Computed values

r²SCAN-D4//ωB97X-D3(BJ) run on the gas-phase dissociative ionization e⁻ + InMe2(GeH3) → InMe(GeH3)⁺ + CH3 + 2 e⁻ (remark: not checked against measurements) finished: 0 K thermochemical limit for the reaction = 8.41 eV
B2GP-PLYP-D3(BJ)//ωB97X-D3(BJ) run on the gas-phase dissociative electron attachment e⁻ + Zn(NMe2)2 → Zn(NMe2) + NMe2⁻ (remark: not checked against measurements) finished: 0 K thermochemical limit for the reaction = 2.52 eV
CCSD(T)//ωB97X-D3(BJ) run on electron-impact ion-pair formation from gas-phase Zr(O)H2 giving Zr(O)H⁺ and H⁻ (remark: not checked against measurements; some of this molecule's thresholds have a large triples correction) finished: 0 K thermochemical limit for the reaction = 9.23 eV
r²SCAN-D4//ωB97X-D3(BJ) run on the gas-phase dissociative ionization e⁻ + TiF4(OMe2) → TiF4⁺ + Me2O + 2 e⁻ (remark: not checked against measurements) finished: 0 K thermochemical limit for the reaction = 14.96 eV
B2GP-PLYP-D3(BJ)//ωB97X-D3(BJ) run on the gas-phase dissociative electron attachment e⁻ + IrO2I2 → IrOI2 + O⁻ (remark: not checked against measurements; spin-contaminated) finished: 0 K thermochemical limit for the reaction = 2.02 eV
CCSD(T)//ωB97X-D3(BJ) run on electron-impact ion-pair formation from gas-phase PbF4 giving PbF3⁺ and F⁻ (remark: not checked against measurements) finished: 0 K thermochemical limit for the reaction = 10.60 eV
B2GP-PLYP-D3(BJ)//ωB97X-D3(BJ) run on the gas-phase dissociative electron attachment e⁻ + ZnMe(NCO) → Zn(NCO) + CH3⁻ (remark: not checked against measurements) finished: 0 K thermochemical limit for the reaction = 3.30 eV
B2GP-PLYP-D3(BJ)//ωB97X-D3(BJ) run on reaction SF2Cl(g) + e⁻ → SF2(g) + Cl⁻(g) (remark: not checked against measurements) finished: 0 K thermochemical limit for the reaction = -2.46 eV